DFT results

Within r2SCAN-D4//ωB97X-D3(BJ), the gas-phase ligand exchange Rh(MeCp)(chd) + AlCl3 → Rh(chd)Cl + Al(MeCp)Cl2 (chd: 1,3-cyclohexadiene) (remark: not checked against measurements) is found to have a 298 K reaction enthalpy of 131.0 kJ/mol. the gas-phase reaction WF6 + Si(OH)(OSiH3)3 → W(OH)F5 + SiF(OSiH3)3 (second reactant: a molecular model of a lone silanol; surface modeled: silica) was studied in PBE0-D3(BJ)//ωB97X-D3(BJ) (remark: not checked against measurements), where its 298 K reaction enthalpy equals -23.0 kJ/mol. Within PW6B95-D3(BJ)//ωB97X-D3(BJ), MoBr4 + (CH3)3CNH2 → Mo((CH3)3CNH)Br3 + HBr (protonolysis, gas phase) (remark: the same calculation in ωB97M-V missed its lab check on transition metals' reaction enthalpies) is found to have a 298 K reaction enthalpy of 19.2 kJ/mol. the bimolecular gas-phase exchange PtF6 + Al(CH3)2Cl → PtClF5 + Al(CH3)2F was studied in r2SCAN-D4//ωB97X-D3(BJ) (remark: not checked against measurements; strong spin-orbit coupling is left out), where its 298 K reaction enthalpy equals -94.2 kJ/mol. the gas-phase oxidative addition of HF to Rh(CH2CHCH2)(CO)2 to form RhH(CH2CHCH2)F(CO)2 was studied in PW6B95-D3(BJ)//ωB97X-D3(BJ) (remark: the same calculation in ωB97M-V missed its lab check on transition metals' reaction enthalpies; the path may end in a higher isomer of the product), where its 298 K reaction enthalpy equals 55.5 kJ/mol. InF3 + CH3C(O)OH → In(CH3C(O)O)F2 + HF (protonolysis, gas phase) was studied in PBE0-D3(BJ)//ωB97X-D3(BJ), where its 298 K reaction enthalpy equals -68.8 kJ/mol.